First-principles data

Task: estimate the r²SCAN+rVV10 result for TaSeS (space group P-3m1).
Answer: sizes of spin moments (with spin-orbit coupling, Ta) 0.25 μB and net spin moment (with spin-orbit coupling) 0.55 μB per formula unit

Q: What does r²SCAN+rVV10 give for Na2PaBr6 (space group P4_2/mnm)?
A: The sizes of spin moments (with spin-orbit coupling, Pa) is 0.90 μB and the net spin moment (with spin-orbit coupling) is 0.94 μB per formula unit.

Task: estimate the r²SCAN+rVV10 result for NiTeF2 (space group P2/c).
Answer: sizes of spin moments (with spin-orbit coupling, Ni) 1.71 μB and net spin moment (with spin-orbit coupling) 1.98 μB per formula unit

Task: estimate the r²SCAN+rVV10 result for GdInI6 (space group C2).
Answer: sizes of spin moments (with spin-orbit coupling, Gd) 6.98 μB and net spin moment (with spin-orbit coupling) 6.98 μB per formula unit

Task: estimate the r²SCAN+rVV10 result for AmS2Br2 (space group C2/m).
Answer: sizes of spin moments (with spin-orbit coupling, Am) 5.51 μB and sizes of spin moments (with spin-orbit coupling, S) 0.19 μB

Task: estimate the r²SCAN+U+rVV10 result for Tl3Co2F7 (space group C2).
Answer: sizes of spin moments (with spin-orbit coupling, Co) 2.62 μB

Q: What does r2SCAN give for Ba2BiCoO6 (space group I4/mmm)?
A: The sizes of spin moments (with spin-orbit coupling, Co) is 2.70 μB.

Q: What does r²SCAN+rVV10 give for TlOsO3 (space group R-3)?
A: The sizes of spin moments (with spin-orbit coupling, Os) is 1.07 μB.

Q: What does r²SCAN+rVV10 give for CsHg2PuBr8 (space group P-1)?
A: The sizes of spin moments (with spin-orbit coupling, Pu) is 4.62 μB and the net spin moment (with spin-orbit coupling) is 4.86 μB per formula unit.

Task: estimate the r²SCAN+rVV10 result for SrIr (space group R-3m).
Answer: sizes of spin moments (with spin-orbit coupling, Ir) 0.54 μB

Q: What does r²SCAN+rVV10 give for AgMnTe4 (space group C2/m)?
A: The sizes of spin moments (with spin-orbit coupling, Mn) is 3.91 μB and the net spin moment (with spin-orbit coupling) is 3.73 μB per formula unit.

Task: estimate the r²SCAN+rVV10 result for PaH2Cl2 (space group R-3m).
Answer: sizes of spin moments (with spin-orbit coupling, Pa) 0.65 μB and net spin moment (with spin-orbit coupling) 0.98 μB per formula unit

Q: What does r²SCAN+rVV10 give for GdBiCuO4 (space group I4mm)?
A: The sizes of spin moments (with spin-orbit coupling, Gd) is 6.85 μB and the sizes of spin moments (with spin-orbit coupling, Cu) is 0.48 μB.

Q: What does r2SCAN give for MnTaV2O8 (space group Cmmm)?
A: The sizes of spin moments (with spin-orbit coupling, Mn) is 3.30 μB, the sizes of spin moments (with spin-orbit coupling, V) is 0.90 μB and the net spin moment (with spin-orbit coupling) is 6.00 μB per formula unit.

Q: What does r²SCAN+U+rVV10 give for CrIrCl6 (space group C2)?
A: The sizes of spin moments (with spin-orbit coupling, Cr) is 2.75 μB and the net spin moment (with spin-orbit coupling) is 3.00 μB per formula unit.

Task: estimate the r²SCAN+rVV10 result for Na3NpI7 (space group Cm).
Answer: sizes of spin moments (with spin-orbit coupling, Np) 3.01 μB